Simulation summary

Calculations on the (100) surface of Cd3SSe2 in Imm2 (6.5 Å film) with MACE-MPA-0 (machine-learned potential) yield a surface energy of 0.3 J/m2.
With DFT (PBE), we obtain for Pb substituting for Ge (site 2 of 7) in SiGe in Cm (1 in 21) a lattice constant a of 6.904 Å, a unit cell dimension b of 3.986 Å, a c of 22.93 Å, an avg. dopant–NN distance (4 neighbors) of 2.636 Å and a ΔV/V (per-atom volumes) of 1.489 %.